DFT results

| crystal | functional | remark | standard deviation over sites of the reaction energy per H for filling the vacancy from H₂ gas, charge state 0 empty and 0 filled, Fermi level at the CBM [eV] | standard deviation over sites of the reaction energy per H for filling the vacancy from H₂ gas, charge state +2 empty and 0 filled, Fermi level at the CBM [eV] |
|---|---|---|---|---|
| V_O with two trapped H atoms in a-InGaZnO₄ quenched at 270 K/ps | HSE06 hybrid DFT | a learned potential made the glass; not checked against measurements | 0.23 | 0.43 |